compound, space group, case, theory, remark, result
"GB diffusion of Ta in fcc Rh, Σ9 (221)[1-10] symmetric tilt boundary", -, -, r2SCAN meta-GGA, this method missed its lab check, "segregation energy, E_seg, with respect to the most stable bulk site in Rh (negative for attraction) -0.21 eV"
an extra Mg atom in amorphous CaMgSi2O6, -, "charge +2, mean over cells", r2SCAN meta-GGA, not checked against measurements; a learned potential made the glass; a lower path may be missing, migration barrier over 10 Å from the lowest-energy site 2.29 eV
"bare Si(100), with buckled dimers (p(2×2))", -, "one impact of a neutral 25 eV Xe atom, incident along the normal, aimed at a point 0.1 Å from the highest Si atom, on a line that passes 0.10 Å from Si at the top and 1.82 Å from Si 1.4 Å below the top, slab at 0 K", r2SCAN+rVV10 on r2SCAN geometries, "not checked against measurements; the slab is thin for this impact; not converged with the k-mesh; one trajectory, not a mean", lasting change in total energy on going from the undisturbed target and free incident particle to the relaxed target plus any departed particles at rest 6.01 eV
amorphous InGaO_x (In/Ga = 1/2), -, "O atom (bonded to 3 Ga; 3.97 Å from the defect) at interstitial H (charge +1; as a hydroxyl; nearest metals Ga at 2.4 Å, Ga at 2.4 Å, Ga at 3.0 Å, Ga at 3.1 Å and In at 3.4 Å)", r2SCAN meta-GGA, "not checked against measurements; a learned potential made the glass; without the cell's charged background, about 0.2 eV higher per unit of positive charge; with the core hole its sign may differ", "O 1s binding energy shift in the initial-state approximation, relative to the O mean in the pristine film 0.04 eV; initial-state contribution to the O 1s binding energy shift, referenced to the same atom with no defect present 0.14 eV"
Al1 N1, -, "molybdenum replacing aluminum, charge +2, spin 1/2, about Cs symmetry, nucleus: Mo with 4 N at 1.88 to 1.95 Å, part of the defect and with the most spin", PBEsol on HSE06 geometries, "transition-metal guests' couplings missed their lab check; the orbital term is left out, and may be large", ⁹⁵Mo Fermi contact coupling 49.8 MHz; molybdenum-95 axial hyperfine coupling b (A∥ = a + 2b) 29.4 MHz
Ir(CH2CHCH2)(CO)3* dissociation into Ir(CO)3* and CH2CHCH2* on Ir(111) with 5.6 preadsorbed CO per nm², -, periodic surface cell of 1.61 square nanometres, harmonic transition-state theory on RPBE//rev-vdW-DF2, "the barrier may be far too high, as the path may not begin at the reactant's lowest pose; may be too fast, as any rise to the separated fragments isn't counted", decadic logarithm of the reactive sticking coefficient at 300 °C in the absence of blocking by the layer -16.1
reaction of CrO2Cl2 with N2H4 to form CrO2(NH2NH)Cl and HCl in the gas phase, -, -, ωB97X-D3(BJ), -, Cr–N internuclear separation for the new bond in the first-listed product 1.91 Å; Cr–N Mayer bond order in the first product (new bond) 1.53; Hirshfeld atomic charge of chromium in product 1 0.66 e; r_H–Cl (new bond in product 2) 1.28 Å; MBO of the newly formed H–Cl bond in product 2 0.99
OH-terminated α-cristobalite SiO2(101) with 4.9 single Si-OH groups per nm², -, "band of the bend of OH bonded to Hf and Si (mixed with the Si-O stretch of OH bonded to Si; one mode per cell) at the reacting site before the step O-Hf(OMe)3* → O-HfH(OMe)2* + H2C=O (earlier: Hf(OMe)4 monomer binds at O-H and loses OMe as MeOH), slab model with a cell area of 1.6 nm²", r2SCAN+rVV10, such values missed their lab check in r2SCAN+rVV10, harmonic frequency 969 cm-1
S2 W1, P6_3/mmc, "2H structure, (0001)[2-1-10] shear strain applied, other strain components free to relax", r2SCAN+rVV10, -, interatomic distance of the most elongated W-S neighbor pair at 7.9% applied shear strain 2.408 Å; interatomic distance of the most elongated W-S neighbor pair at 8.8% applied shear strain 2.408 Å; interatomic distance of the most elongated W-S neighbor pair at 10.5% applied shear strain 2.407 Å
amorphous InZnO_x (In/Zn = 1/2), -, "Zn atom (bonded to 4 O at 1.90 to 2.05 Å), pristine structure from quench run 6", r2SCAN with semicore states, such values missed their lab check; a learned potential made the glass, nuclear quadrupole coupling constant C_Q of ⁶⁷Zn -20.9 MHz
the reaction Ta(CH3OH)(CH3O)3(NH2)* → Ta(CH3O)3(NH2)* + CH3OH* on N-terminated ε-TaN(10-11), -, -, optB88-vdW//rev-vdW-DF2, the same calculation in rev-vdW-DF2 missed its lab check, reaction barrier measured from the adsorbed reactant 0.42 eV
WBr5(a) → WBr4(a) + Br(a) on Si-terminated t-WSi2(112) predosed to a coverage of 6.4 Cl atoms/nm², -, periodic surface cell of 1.24 square nanometres, harmonic transition-state theory on rev-vdW-DF2, "this method missed its lab check on clean surfaces' barriers; the surface itself rearranges; the layer rearranges into a higher form than its reference, and a lower one may exist; the layer has a lower arrangement that the search missed; may include a further rebuilding of the surface; may be too fast, as any rise to the separated fragments isn't counted", log10(k_f/s⁻¹) at 200 °C 10.4; log10(k_f/s⁻¹) at 300 °C 10.8; log10(k_f/s⁻¹) at 400 °C 11.0